Calculated properties

[PBEsol on r²SCAN geometries] Ta₂C (#164), zirconium impurity atoms dissolved, rich limits set by the pure elements or spontaneous vacancies, ignoring other compounds (remark: the same calculation in r2SCAN missed its lab check): equilibrium activation energy of diffusion by Ta vacancies, from its most stable site (Ta-rich) = 8.82 eV, equilibrium activation energy of diffusion by Ta vacancies, from its most stable site (C-rich) = 7.82 eV
[RPBE on r²SCAN geometries] TaN (#189), cadmium impurity atoms dissolved, rich limits set by the pure elements or spontaneous vacancies, ignoring other compounds (remark: the same calculation in r2SCAN missed its lab check; may not be converged with the cell's size; this route is in doubt): equilibrium activation energy of diffusion by Ta vacancies, from its most stable site (Ta-rich) = 6.39 eV, equilibrium activation energy of diffusion by Ta vacancies, from its most stable site (N-rich) = 4.42 eV